First-principles data

With WC, we obtain for thortveitite-type Mg2As2O7 (C2/m) (+1% uniaxial strain along [100]) (remark: doubtful) a directionally averaged hole effective mass (harmonic mean) of 2.551 m₀.
With vdW-DF-C09, we obtain for BaSrZrTiO6 (Pmm2) (+1.5% uniaxial strain along [001], other dimensions held) (remark: doubtful) a directionally averaged hole effective mass (harmonic mean) of 1.261 m₀.
With PBE, we obtain for Al2SnWO8 (Cm, #8) (shear strain of +2.25% between the [100] and [010] directions) (remark: doubtful) a directionally averaged hole effective mass (harmonic mean) of 5.284 m₀.
With PBE, we obtain for ordered Sn0.5Si0.5O2 (Cc, #9) (remark: doubtful) a directionally averaged hole effective mass (harmonic mean) of 4.591 m₀.
Calculations on Ge2O3 (P2_1/c, #14) with r2SCAN yield a directionally averaged hole effective mass (harmonic mean) of 1.723 m₀.
Experiment gives TiO2 (I41/amd) a hole mass of 0.8 m_e (anatase, 298 K). Calculations on anatase TiO2 (I41/amd) with r2SCAN yield a directionally averaged hole effective mass (harmonic mean) of 1.470 m₀.
Calculations on ordered CdS0.5Se0.5 (P3m1, #156) with PBE+D4 yield a directionally averaged hole effective mass (harmonic mean) of 0.253 m₀.
With vdW-DF, we obtain for fluorite-type PbF2 (+2.4% equibiaxial strain in (001)) (remark: doubtful) a directionally averaged hole effective mass (harmonic mean) of 5.001 m₀.
With GLLB-SC, we obtain for ordered Hf0.5Ti0.5O2 (P-4m2, #115) (6 GPa) (remark: doubtful) a directionally averaged hole effective mass (harmonic mean) of 1.426 m₀.
Calculations on P2S5 (Fdd2, #43) with LAK (remark: doubtful) yield a directionally averaged hole effective mass (harmonic mean) of 1.508 m₀.
Calculations on MgPbC2N4 (C2/m, #12) with PBE yield a directionally averaged hole effective mass (harmonic mean) of 0.441 m₀.
With r2SCAN+D4, we obtain for ordered Mg0.2Zn0.8O (C2/m, #12) (-0.5% equibiaxial strain in (001)) (remark: doubtful) a directionally averaged hole effective mass (harmonic mean) of 0.886 m₀.